{"compound": "Co3VSe4", "space_group": "P-43m", "method": "r2SCAN", "formation energy [eV per atom]": -0.4}
{"compound": "La₄Mn₃O₁₂", "space_group": "R-3", "method": "r2SCAN", "net spin moment [Bohr magnetons per atom]": 0.0}
{"compound": "Cs₂BeTe₂", "space_group": "Ibam", "method": "r2SCAN+rVV10", "average volume per atom [Å³/atom]": 39}
{"compound": "ReMnAl₄", "space_group": "P6₄22", "method": "r2SCAN", "maximum local magnetic moment [μB]": 2.82, "magnetic polarization J [T]": 0.29, "abs((N_↑ − N_↓)/(N_↑ + N_↓)) at E_F [%]": 72, "energy by which FM order is favored over the best competing order [meV per magnetic atom]": 45}